Formula  Space group  System  Method  Result  measured
WIrGe  F-43m  -  LDA (VWN)  DOS near E_F (about ±0.2 eV) 0.772 states/eV per atom; ⟨v_F⟩ 3.568 10⁵ m/s  -
Bi2Te3  R-3c  -  LC-ωPBE  calculated smallest valence-to-conduction band gap at the same k-point 4.905 eV  Bi2Te3 (R-3m): smallest direct gap 0.18 eV
W2STe3  Cm  -  r²SCAN+rVV10  cell volume per atom 23 Å^3/atom  -
P2PdW  P63/mmc, hexagonal  using the NiWP2 cell parameters  DFT-HSE06  DOS near E_F (about ±0.2 eV) 0.178 states/eV per atom  -
KS2Sc  P-3m1, trigonal  -  DFT-HSE06  calculated band-gap energy 2.9 eV  -
B4NbTi  P6/mmm, hexagonal  -  DFT-r2SCAN  DOS near E_F (about ±0.2 eV) 0.236 states/eV per atom; ħω_p (directional average) 6.826 eV; ab-plane unscreened plasma frequency 6.848 eV; intraband plasma frequency ω_p (E ∥ c) 6.783 eV; product of resistivity and electron mean free path, averaged over directions 8.806 10⁻¹⁶ Ω m²; product of resistivity and electron mean free path in the ab plane 8.760 10⁻¹⁶ Ω m²  -
LiO4SbZn  I-4, tetragonal  -  PBEsol+U  calculated smallest valence-to-conduction band gap at the same k-point 2.109 eV  -
BaLa2O5Zn  Immm, orthorhombic  -  DFT-r2SCAN  lowest optical phonon frequency at Γ (imaginary shown as negative) -100.1 cm⁻¹; ε_∞ (isotropic average) 4.409; direction-averaged n(0) 2.100  -